Computed values

Q: What does r2SCAN give for ScPtIn<sub>5</sub> in P4/mmm, tetragonal?
A: The field gradient Vzz (Sc) is -0.28 ×10²¹ V/m², the field gradient's asymmetry (Sc) is 0.00, the quadrupole coupling size (Sc) is 1.47 MHz and the highest NQR line (Sc) is 0.314 MHz.